Computed values

ordered AlSb0.4As0.6 [Cm] by r²SCAN => Sb-site bond length averaged over the 4 nearest neighbours 2.641 Å
OsRuSb4 [P2/m] by r²SCAN => Sb-site bond length averaged over the 4 nearest neighbours 2.717 Å
Al4NPSb2 [Pm] by r²SCAN => Sb-site bond length averaged over the 4 nearest neighbours 2.651 Å
Hg2Ge2P3Sb [C2] by PBEsol => Sb-site bond length averaged over the 4 nearest neighbours 2.679 Å
AlInGa2Sb3As [Cm] by HSE06 => Sb-site bond length averaged over the 4 nearest neighbours 2.698 Å
In2Al2N3Sb [Cm] by r²SCAN => Sb-site bond length averaged over the 4 nearest neighbours 2.617 Å